V₂FeS₄ [C2/m] by PBEsol+SOC → computed band gap 0.00 eV